DFT results

Crystal; Symmetry; Case; Method; Remark; Result
GaN(0001) with 0.75 ML Cl (three per four top-layer Ga atoms); -; recoil ejection of N from the surface, outward normal impulse on the nitrogen atom, bound to the surface via 4 gallium neighbors and recessed 2.76 Å from the highest atom, recoil energy 12.44 eV, one trajectory in a 1.05 nm² cell at 0 K; r2SCAN molecular dynamics; -; "local magnetic moment in the atomic spheres of the N at 4.2 fs 0.00 Bohr magnetons; local magnetic moment in the atomic spheres of the N at 8.77 fs 0.00 Bohr magnetons; local magnetic moment in the atomic spheres of the N at 13.06 fs 0.00 Bohr magnetons; local magnetic moment in the atomic spheres of the N at 19.04 fs 0.00 Bohr magnetons; local magnetic moment in the atomic spheres of the N at 26.53 fs 0.00 Bohr magnetons; local magnetic moment in the atomic spheres of the N at 36.09 fs 0.81 Bohr magnetons"
cubic yttria; -; missing Y atom (v(Y)), 6-coordinate Y site, mean Y–O bond length 2.28 Å, spin-only moments 1 μB (charge -2) and 0 μB (charge -3); DD-r2SCAN; one charge is never the lowest (negative U); "(2-/3-) defect level above the top of the valence band 2.39 eV; (2-/3-) defect level below the bottom of the conduction band 4.43 eV"
non-crystalline Ga-Zn oxide of metal composition Ga:Zn = 1:1; -; O atom (bonded to 2 Ga and 1 Zn at 1.83 to 1.90 Å) (the lower in coupling of 2 such), quenched sample no. 8, free of defects; HSE06 on r2SCAN geometries; "such values missed their lab check; a learned potential made the glass; the sign means little, as η is near 1"; C_Q (e²qQ/h) of ¹⁷O -3.64 MHz
an adatom of Re on free-standing monolayer 2H-WS2; -; -; rev-vdW-DF2; "the same atoms are lower as another defect; not checked against measurements"; charge-neutral formation energy, hcp Re reference 6.74 eV
non-crystalline Ga-Zn oxide of metal composition Ga:Zn = 1:5; -; "O atom (bonded to 4 Zn; 3.23 Å from the defect) at an O vacancy (charge +2; the missing O was bonded to 4 Zn; nearest metals Zn at 2.1 Å, Zn at 2.6 Å, Zn at 2.7 Å, Zn at 2.8 Å and Zn at 3.4 Å)"; HSE06 on r2SCAN geometries; "such values missed their lab check; a learned potential made the glass"; C_Q (e²qQ/h) of ¹⁷O 1.72 MHz
amorphous In-Ga-Zn oxide (In:Ga:Zn = 3:1:2); -; "O atom (of a hydroxyl; neighbours Zn at 1.89 Å (which has 4 O), Zn at 1.97 Å (5 O); H at 0.968 Å; 0.97 Å from the defect) at interstitial H (charge -1; as a hydroxyl; nearest metals Zn at 2.4 Å, Zn at 2.5 Å, Ga at 2.9 Å, Ga at 3.2 Å and In at 3.3 Å)"; LAK ΔSCF on r2SCAN geometries; "a learned potential made the glass; it may ionize in a larger cell; metals trap two of the electrons, and in HSE06 such forms are almost never as stable as charge +1; includes a lasting rearrangement of the glass; without the cell's charged background, about 0.2 eV higher per unit of positive charge"; ΔBE(O 1s) relative to the O mean in the defect-free film 1.32 eV
clean (100) surface of TiN; -; "C atom (in C2H6N; bonded to 3 H and N; one of 2 alike) of the adsorbed product of the step Sn(NMe2)4 → Sn(NMe2)3* + NMe2*, areal coverage of 0.86 per square nanometer"; r2SCAN ΔSCF on r2SCAN+rVV10 geometries; "not checked against measurements; the product may have lower forms; the hole is probably overscreened in this small cell"; "C 1s BE shift vs. C bonded to 3 H and N in Sn(NMe2)4(g) (WF of adsorbate-free surface added) -2.06 eV; final-state (screening) part of the C 1s shift (relative to C bonded to 3 H and N in gaseous Sn(NMe2)4, after adding the adsorbate-free surface's work function) -1.89 eV"
a shorted capacitor of polar (Pca21) HfO2 (111) between Ru(0001) electrodes; -; 6 cation planes thick, hcp Ru strained to fit the film, abrupt single-domain model, polarization counted from cubic fluorite, with 1/2 N added for each outermost cation at its top interface, polarized away from the top interface; PBEsol on r2SCAN+rVV10 geometries; not checked against measurements; E_z in the film (+z along the out-of-plane polarization) -1.0 MV/cm
product complex of the gas-phase ligand exchange Pt(CH3)2(cod) + AlH(CH3)2 → PtH(CH3)(cod) + Al(CH3)3; -; "singlet; cod: 1,5-cyclooctadiene"; r2SCAN-D4//ωB97X-D3(BJ); not checked against measurements; enthalpy at 298 K with respect to the infinitely separated reactants -97.6 kJ mol⁻¹
zinc-blende GaAs; F-43m; Si on Ga's site next to a vacancy of As, charge 0, Cs symmetry, local vibrational mode: the 2nd highest of 3; HSE06 at r2SCAN's lattice; -; harmonic wavenumber for a supercell of 64 lattice sites with single-k-point sampling 332 1/cm
reaction Ru(EtCp)2* → Ru(EtCp)* + (EtCp)* on Ru(0001) precovered with 7.5 CO per nm²; -; supercell area of 1.59 nm²; harmonic transition-state theory on rev-vdW-DF2; "this method missed its lab check on clean surfaces' barriers; any barrier to entering the layer is left out; DFT didn't follow the whole path; may be too fast, as any rise to the separated fragments isn't counted"; log10 of the reactive sticking coefficient at 300 °C, neglecting site blocking by the layer -0.1
non-crystalline In-Zn oxide of metal composition In:Zn = 1:1; -; "O atom (neighbours Zn at 1.93 Å (which has 4 O), In at 2.03 Å (4 O), Zn at 2.05 Å (5 O), Zn at 2.08 Å (4 O); 2.42 Å from the defect) at an O vacancy (charge +2; the missing O was bonded to 2 In and 2 Zn; nearest metals In at 2.4 Å, In at 2.7 Å, Zn at 2.7 Å, Zn at 2.7 Å and Zn at 2.7 Å)"; r2SCAN; "such values missed their lab check; a learned potential made the glass"; "C_Q (e²qQ/h) of ¹⁷O 2.42 MHz; asymmetry parameter of the nuclear quadrupole interaction 0.80"
ZrN (zirconium nitride); Fm-3m, No. 225; uniaxial tension along [111] superimposed on a constant hydrostatic tensile stress of 2 GPa, other stress components relaxed, stress and strain relative to the hydrostatic state; r2SCAN; "not checked against measurements; approximate; only a few wavevectors were tested"; "true stress at the onset of the first instability (soft phonon mode) 56.2 GPa; critical engineering tensile strain ε_c for the first lattice instability 18.5 %"
Ge(100)-(2×1) with one SH and one H on each dimer, all SH on the same side of the dimer row; -; etch step (*Ge)2(*GeH)Ge(SH) + H2O(g) + H2O(g) → (*Ge)2(*GeH)Ge(OH) + H2O(g) + H2S(g) (H2O replacing SH, with a second H2O as the proton's relay), initial-state site: d(Ge–S) = 2.26 Å, d(Ge–Ge) = 2.45, 2.46, 2.50 Å, cell area 1.28 nm²; RPBE//r2SCAN+rVV10; not checked against measurements; "ΔE_co-ads of the two molecules prior to reaction (negative means binding) -0.17 eV; net reaction energy including product desorption, relative to the separated reactants 0.36 eV; minimum ΔE_rxn over the sites sampled (separated reactants → separated products) 0.31 eV; energy change from the separated reactants to the products as adsorbed, desorption not included 1.11 eV; combined desorption energy of the two gas-phase products -0.76 eV"
monoclinic hafnia; P2₁/c, No. 14; Cu in an interstitial position complexed with a La-for-Hf substitution (Cuᵢ–La(Hf)), q = -2; r2SCAN; such values missed their lab check; initial-state O 1s BE shift vs. pristine bulk (one atom, 4.6 Å from defect center) -0.62 eV
V_O close to the interface in SiO₂/Si(001) model 3; -; 5.7 Å into the amorphous SiO2 from interface 1, total charge 0, reaction: Si-Si + a free H atom → Si• + H-Si, or a bridge of H; r2SCAN + transition-state theory with a kT/h prefactor; "one path at one site in one model; not checked against measurements"; "log10 k_r (s⁻¹, ZPE-corrected, T = 125 °C) -6.8; log10 k_r (s⁻¹, ZPE-corrected, T = 400 °C) 1.5"